Pt₆NbAl₈ [P3̄1m], two widely spaced dopants by HSE03 (remark: doubtful: it includes the strain energy of another functional's geometry) → pair interaction energy (negative = attractive) -0.035 eV
ZrGeO₄ [I4₁/amd] by HSE06+BSE → refractive index n at 589 nm with electron-hole interaction 2.095
Mn₄Fe₂PtNi₃ [P4mm] by DFT-PBEsol (remark: without LO-TO splitting) → highest phonon wavenumber at q = 0 (without LO–TO splitting) 296 1/cm
Hf₂N₂Se [Immm], (100) surface plane, thickness t = 7.1 Å by MS2 → calculated E_g (direct) 1.723 eV
Pb₂CdSSe₂ [Imm2], (100) surface plane, thickness t = 10.3 Å by HSE12s → calculated E_gap 0.0 eV
USiS [P4/nmm], (100) surface plane, thickness t = 7.4 Å by DFT-PBEsol → ⟨d_NN⟩ 2.575 Å, vertical distance between the film's topmost and bottommost nuclei 5.869 Å, shortest interatomic distance 2.462 Å
RbAgH₂Br₄ [I222], (010) surface plane, thickness t = 12.1 Å by TPSS (remark: doubtful: it includes the strain energy of another functional's geometry) → specific surface energy 0.0 J m⁻²
K5LiSb2 [R-3m], (10-10) surface, 8.6 Å film by DFT-r2SCAN → ⟨d_NN⟩ 3.159 Å, vertical distance between the film's topmost and bottommost nuclei 11.52 Å, shortest interatomic distance 2.628 Å
ScHfIr₂, (100) thin film, approximately 9 Å thick, {110} in cubic notation, with platinum replacing the outermost iridium by DFT-PBEsol → WF 4.0 eV
Ga₃Al₂B₃P₈ [P222], Ge at the Ga position (GeGa) (site 2 of 2), sublattice concentration 1/6 by DFT-r2SCAN → calculated maximum gap around the Fermi energy 0.875 eV, calculated energy gap between occupied and unoccupied states 0.000 eV
FrTl₂Cl₃ [I4/mmm], (100) surface plane, thickness t = 9.4 Å by r²SCAN+SOC (remark: doubtful: it includes the strain energy of another functional's geometry) → specific surface energy 0.1 J m⁻²
La4Ga2Al [R-3m], (10-11) surface, 4.4 Å film by DFT-PBEsol → density of electronic states g(E) within roughly 0.2 eV on either side of the Fermi level 1.327 states/eV per atom
MgCdHgS3 [P3m1], Cu substituting for Hg (site 2 of 2), 1 in 6 by DFT-r2SCAN (remark: doubtful: the moment doesn't fit the electron count, so bands are partly filled on this k-mesh) → net spin magnetization integrated over the cell 0.556 Bohr magnetons, max. atomic spin moment m_s 0.227 Bohr magnetons
Ti₆Ni₂N [C2/m], (100) surface plane, thickness t = 15.1 Å by DFT-PBEsol → WF 4.6 eV
Y₄N₃ [R3̄m] by DFT (LDA) → density of electronic states g(E) within roughly 0.2 eV on either side of the Fermi level 0.224 states/eV per atom
Hf2Zr2S3Se5 [Pm], Ta substituting for Zr (next to 1 S and 5 Se), 1 in 4 by rVV10 → substitution energy E_sub 1.9 eV